First-principles data

Sc2Te3 (R-3m, no. 166) was studied in SevenNet-l3i5+D3(BJ) (machine-learned potential), where its elastic stiffness c44 equals 19.04 GPa, its ν (Hill average) equals 0.249, its longitudinal wave velocity of the polycrystalline aggregate equals 3.032 km s⁻¹, its transverse sound velocity vt of the polycrystalline aggregate equals 1.752 km s⁻¹ and its elastic-constant Debye temperature TD equals 190.4 K.

CdZn2Sc2O6 (R3m, no. 160) was studied in MACE-MPA-0+D3(BJ) (machine-learned potential), where its elastic stiffness c44 equals 22.94 GPa, its ν (Hill average) equals 0.378, its longitudinal wave velocity of the polycrystalline aggregate equals 5.982 km s⁻¹, its transverse sound velocity vt of the polycrystalline aggregate equals 2.646 km s⁻¹ and its elastic-constant Debye temperature TD equals 377.9 K.

SnSiO4 (P-3m1) was studied in rigid-ion Morse (force field), where its elastic stiffness c44 equals 18.09 GPa, its ν (Hill average) equals 0.367, its longitudinal wave velocity of the polycrystalline aggregate equals 6.985 km s⁻¹, its transverse sound velocity vt of the polycrystalline aggregate equals 3.198 km s⁻¹ and its elastic-constant Debye temperature TD equals 381.3 K.

Within r2SCAN, bcc Mo is found to have an elastic stiffness c44 of 102.7 GPa, a ν (Hill average) of 0.302, a longitudinal wave velocity of the polycrystalline aggregate of 6.550 km s⁻¹, a transverse sound velocity vt of the polycrystalline aggregate of 3.487 km s⁻¹ and an elastic-constant Debye temperature TD of 463.7 K. Experimentally, it has a C44 of 110 GPa (bcc, single crystal, 298 K), a Poisson's ratio of 0.32, a longitudinal speed of sound of 6.3 km/s, a transverse speed of sound of 3350 m/s (bcc) and a Debye temperature of 470 K (calorimetric, low-temperature limit).

HfMoS4 (P-6m2) was studied in PBE+D3(BJ), where its elastic stiffness c44 equals 9.38 GPa.

InAuO (P4/mmm, no. 123) was studied in r2SCAN+rVV10 (remark: doubtful: it relaxed to a cell whose proportions differ from the given one's by over 8%), where its elastic stiffness c44 equals -9.76 GPa.

Within PET-OMat-S (machine-learned potential), CrZrCN (P4/mmm, no. 123) (remark: not the ground state) is found to have an elastic stiffness c44 of 118.3 GPa, a ν (Hill average) of 0.241, a longitudinal wave velocity of the polycrystalline aggregate of 7.867 km s⁻¹, a transverse sound velocity vt of the polycrystalline aggregate of 4.596 km s⁻¹ and an elastic-constant Debye temperature TD of 678.5 K.

Within PET-OMat-S (machine-learned potential), VCr5Co4 (P4/mmm) is found to have an elastic stiffness c44 of 104.7 GPa.

In2SSe2 (P-3m1, no. 164) was studied in LDA, where its elastic stiffness c44 equals 6.06 GPa and its ν (Hill average) equals 0.321.

Within PET-OMAD-S (machine-learned potential), Ga3PAs2 (I-4m2, no. 119) (on the lattice of In3PAs2) is found to have an elastic stiffness c44 of 33.61 GPa, a ν (Hill average) of 0.003, a longitudinal wave velocity of the polycrystalline aggregate of 3.923 km s⁻¹, a transverse sound velocity vt of the polycrystalline aggregate of 2.769 km s⁻¹ and an elastic-constant Debye temperature TD of 297.1 K.

TaNbN2 (P-3m1, no. 164) was studied in SevenNet-0 (machine-learned potential), where its elastic stiffness c44 equals 108.2 GPa.

Within PET-OMat-S (machine-learned potential), CuNi7C2 (P4/mmm) is found to have an elastic stiffness c44 of 37.08 GPa.